Q: What does r2SCAN give for ZrWC [P3m1]?
A: The θD from the mean sound velocity is 420.6 K.

Task: estimate the GW (G0W0@PBE) result for zinc-blende indium(III) phosphide.
Answer: calculated Eg (direct) 1.220 eV
As measured, it has a band gap of 1.34 eV (298 K).